RPBE on r2SCAN geometries predicts that lithium incorporated on the silicon sublattice in orthorhombic zirconium disilicide (No. 63) (lowest-energy inequivalent site) (remark: not checked against measurements) has a defect formation energy of dissolved Li, chemical potentials fixed by bulk Li and bulk Si of 0.32 eV.
r²SCAN gives an O atom (bonded to 3 Ga; 3.74 Å from the defect) at interstitial H (charge -1; as a hydroxyl; nearest metals Ga at 2.6 Å, Ga at 2.6 Å, Ga at 2.8 Å, Ga at 2.8 Å and In at 3.0 Å) in a-In-Ga-O (cation ratio In:Ga = 1:5) (remark: such values missed their lab check; a learned potential made the glass; the structure isn't a minimum in HSE06; metals trap two of the electrons, and in HSE06 such forms are almost never as stable as charge +1; includes a lasting rearrangement of the glass) a C_Q (e²qQ/h) of ¹⁷O of 6.36 MHz and an EFG asymmetry parameter η of 0.32.
PBE0-D3(BJ)//ωB97X-D3(BJ) gives the gas-phase dissociation YCp2H → YCp2 + H (remark: not checked against measurements) a BDE at 0 K of 3.04 eV.
PBE0-D3(BJ)/SMD//B3LYP-D4 predicts that the aqueous-phase oxidation of SiH(SiH₃)₂-SiH₃ (a model cluster for silicon) by HO₂⁻ at the Si-Si bond (1 further explicit water, etchant at 1 mol/L, multistep oxidation) (remark: this method missed its lab check; the change with temperature is unreliable; with so few waters the barrier may be far off) has a log10 of the Eyring rate constant per bond (s⁻¹) at 80 °C and 1 M etchant of 6.4.
LAK on r2SCAN geometries predicts that an O atom (bonded to 2 In and 2 Zn; 2.05 Å from the defect) at interstitial H (charge -1; as a hydroxyl; nearest metals Zn at 2.3 Å, Zn at 2.4 Å, Zn at 2.7 Å, In at 2.7 Å and In at 3.0 Å) in a-In-Zn-O (cation ratio In:Zn = 2:1) (remark: such values missed their lab check; a learned potential made the glass; it may ionize in a larger cell; metals trap two of the electrons, and in HSE06 such forms are almost never as stable as charge +1; the sign means little, as η is near 1) has a C_Q (e²qQ/h) of ¹⁷O of -1.86 MHz.
RPBE//r2SCAN+rVV10 gives the reaction MgCp2 → Mg(C5H5)* + C5H5* (dissociative adsorption) on bare monoclinic HfO₂(1̄11) (slab area 1.31 nm² per cell) (remark: not checked against measurements) a binding energy of the reactant to the surface (negative if bound) of 0.34 eV, an energy of reaction from isolated reactants to product of 0.07 eV and a ΔE_rxn relative to the separated reactants, best site found of -0.09 eV.
r2SCAN+rVV10 predicts that one Kr atom in Sc₂O₃ glass (at one cell's bottleneck, in a ring of 5 Sc and 5 O atoms, centred 1.29 Å from the nearest atom of the undisturbed glass, closest contact Kr to O 2.54 Å) (remark: a learned potential made the glass; bonds of the glass change; a lower path may be missing) has a jump length across the barrier of 2.3 Å, a max. net displacement of a matrix atom in the diffusion jump of 2.3 Å, an Em of that single hop from its higher-energy site (coarser settings) of 1.09 eV and a migration energy Em for that individual jump from its deeper side, computed with coarser settings of 1.71 eV.
r2SCAN+rVV10 predicts that polar orthorhombic Hf₀.₅Zr₀.₅O₂ (Pca2₁) with N on 3.12% of anion sites, charge-compensated by vacancies on 1.56% of O sites ((111) thin film under -2% epitaxial strain, equal biaxial, one Hf₁₆Zr₁₆O₆₁N₂ SQS supercell, single-domain, Cartesian 1 along the longest lattice vector of the polar cell, 3 along +P with fluorite as the zero of polarization) (remark: not checked against measurements) has an elastic constant C44 of 88 GPa, an elastic constant C55 of 95 GPa and an elastic constant C66 of 129 GPa.
GGA-PBEsol predicts that B diffusion along the coincidence interface of Cu(111) with Ta-terminated WC-type TaN(0001) (matched at 4:3 surface cells, rotated by 30°, TaN strained by -0.6% and -0.6%) (remark: the same calculation in r2SCAN missed its lab check; an idealized interface; may depend on the cell's width) has an interstitial B migration energy along [1̄01] of 0.44 eV and an interstitial B migration energy along [12̄1] of 0.44 eV.
r2SCAN+rVV10 predicts that polar orthorhombic (Pca21) HfO2 with Ba on 6.25% of the cation sites and compensating vacancies on 3.12% of the O sites ((001) film at +2% biaxial strain, one quasi-random Hf30Ba2O62 cell, uniform polarization reversal with oxygen crossing the cation planes, through Pbcm) has a transition-state cell volume normalised by the number of cation sites of 33.94 Å3 and a computed VBM–CBM gap (at the transition state) of 3.92 eV.
r²SCAN gives interstitial He in rhombohedral LaAlO3 (R-3c) (in the lowest form on its migration path) (remark: rough, as the host's stress is far from linear; depends on the cell's size; not checked against measurements) a lowest eigenvalue of the elastic dipole tensor in charge state 0 (positive for lattice expansion) of 2.2 eV, an intermediate eigenvalue of the elastic dipole tensor in charge state 0 (positive for lattice expansion) of 8.4 eV and a largest eigenvalue of the defect force-dipole tensor at charge 0 (positive when the defect expands the lattice) of 11.8 eV.
HSE gives Sr on Y's site in YAG (Y3Al5O12) (Ia-3d) (remark: this charge state isn't settled) a closest strontium–oxygen distance, charge state +3 of 2.37 Å and a displacement of Sr from the lattice site in charge state +3 of 0.08 Å.
vdW-DF2 predicts that O3 adsorbed on bare Ni(100) (coverage 1.04 per nm², intact) (remark: at best metastable, as a reacted form is lower in r2SCAN+rVV10) has a shortest bond from adsorbate O to surface Ni of 1.93 Å.
RPBE//rev-vdW-DF2 predicts that the splitting of surface-bound NH₃ into surface-bound NH₂ and H on the iridium (111) surface already carrying 1.2 cyclopentadienyl ligands per square nanometer (cell cross-section 1.61 nm^2) has a reaction barrier measured from the adsorbed reactant of 1.25 eV and a reverse activation energy relative to the separately adsorbed products of 0.87 eV.
HSE predicts that aluminum incorporated on the silicon sublattice next to phosphorus incorporated on the silicon sublattice in hafnon (hafnium silicate) (charge -1, spin 1/2, about C1 symmetry, nucleus: O with 1 P at 1.60 Å and 2 Hf at 2.20 to 2.33 Å, 1.6 Å from the atom with the most spin) (remark: this charge is never the stable one) has a local p-channel spin population (PAW-sphere projection) of 0.017 electrons.
DD-r2SCAN predicts that molybdenum incorporated on the gallium sublattice in 3C-gallium phosphide (lowest-energy configuration for each charge state) (remark: not checked against measurements) has a relaxation volume (charge state +1, electron reservoir at the VBM) of 4.7 Å3, a defect relaxation volume in charge state +1 at EF = E_CBM of 1.8 Å3, a change in formation energy per unit tensile biaxial strain in the (001) plane for charge state +1 with the Fermi level at the valence band maximum of -30 meV/% and a ∂E_form/∂ε for [110] uniaxial loading with free lateral relaxation, tensile strain positive, charge +1, Fermi energy at the VBM of -15 meV/%.
r²SCAN gives an O atom (bonded to 2 In and 2 Zn; 2.50 Å from the defect) at an O vacancy with one H 2.3 Å away (charge -1; as H on metal; the missing O was bonded to 3 In and 1 Ga; the metals nearest to the vacant site are Ga at 1.8 Å, In at 2.1 Å, In at 2.3 Å, In at 2.7 Å and Zn at 3.0 Å) in amorphous In-Ga-Zn-O (In:Ga:Zn = 3:1:2) (remark: not checked against measurements; a learned potential made the glass; the structure isn't a minimum in HSE06; it may ionize in a larger cell; metals trap two of the electrons, and in HSE06 such forms are almost never as stable as charge +1; without the cell's charged background, about 0.2 eV higher per unit of positive charge; with the core hole its sign may differ) an initial-state contribution to the O 1s binding energy shift from the average over O atoms in the defect-free film of -0.70 eV and an initial-state O 1s core-level binding energy shift relative to the same atom in the defect-free structure of -0.23 eV.
HSE06 ΔSCF on r2SCAN+rVV10 geometries gives a surface Ga atom (bonded to 5 O; 1.7 Å below the adsorbate-free surface's top heavy atom) beside reacted ZnEt2 (split into C2H5Zn (on Ga and O) and C2H5 (on Ga)) on β-Ga₂O₃ (010) surface without adsorbates (θ = 0.73 nm⁻²) (remark: its lab check passed, but had no case like this; the surface is metastable, as it has a lower form; its calibration, in a metal, may not carry over; other products may be lower) an EB(Ga 2p3/2) (adsorbate-free surface E_vac = 0, calibrated to one experimental line) of 1123.67 eV.
r2SCAN+rVV10 gives the etch step (*Ge)2GeBr2 → the surface without it + GeBr2(g) (GeBr2 leaving; once the site has reacted with 1 HBr) on Ge(100)-2×1 with the dangling bond of every dimer atom saturated by one H (supercell cross-section 1.28 nm²) (remark: this method missed its lab check on barriers; a lower path may exist; no saddle was found) a reaction barrier of 2.54 eV.
r2SCAN with HSE06 band edges predicts that an interstitial palladium atom in cubic ordered In₀.₂₅Al₀.₇₅P (No. 215) (atomically ordered alloy) (remark: a lower state may be missing; a further charge may be stable) has a highest stable charge state of 1 e and a lowest stable charge state of 0.00 e.
r²SCAN gives polar orthorhombic (Pca21) Hf0.5Zr0.5O2 with Ca on 3.12% of the cation sites, compensating vacancies on 1.56% of the O sites and uncompensated vacancies on 1.56% of the O sites (stress-free, one quasi-random Zr16Hf15CaO62 cell) (remark: not checked against measurements) a Hill bulk modulus, BH of 209 GPa and an isotropic aggregate shear modulus, (GV + GR)/2 of 102 GPa.
r²SCAN predicts that an interstitial argon atom in wurtzite indium nitride (No. 186) has a closest argon–indium distance, charge state 0 of 2.52 Å.
optB88-vdW on rev-vdW-DF2 geometries predicts that an ordered monolayer of the alcohol C12H26O (R-OH → RO* + ½ H2, R = dodecyl) on Ag(111) (clean surface) (5.56 × 10¹⁴ molecules/cm², 2 per cell) (remark: this kind of calculation missed its lab check; such changes were mostly too negative; noisy by about 0.05 eV) has a ΔΦ of -0.72 eV.
LAK ΔSCF on r2SCAN geometries predicts that an O atom (bonded to 3 W at 2.01 to 2.19 Å; 3.2 Å from the defect's centre; 1.1 Å outside the electrode's outer plane) at La on Hf's site (2.7 Å into the monoclinic HfO2(010) from the electrode's outer plane) in a stack of W(110)/m-HfO₂(010)/W(110) stack with 5.6 extra O atoms per nm² (remark: atoms' shifts narrowly missed their lab check; one small model of the interface; includes a wider rearrangement of the stack; atoms move off their sites; the oxide's binding energies are probably too high) has an O 1s CEBE (zero at EF, scale calibrated to one measured line) of 530.49 eV.